Simulation summary

Task: estimate the PBEsol result for orthorhombic Pb2 Si1 [Imma, #74] (remark: without LO-TO splitting).
Answer: highest zone-center phonon frequency 486 cm-1

Q: What does PBEsol give for monoclinic C2 Nb1 Ti3 [Pm, #6]?
A: The density of states within about 0.2 eV of the Fermi level is 0.683 states/eV per atom, the shear modulus (Hill average) is 53.78 GPa, the Young's modulus (Hill average) is 145.6 GPa, the Drude plasma energy (mean over directions) is 3.943 eV, the resistivity times mean free path, ρλ (mean over directions) is 11.46 10⁻¹⁶ Ω m² and the Poisson's ratio (Hill average) is 0.354.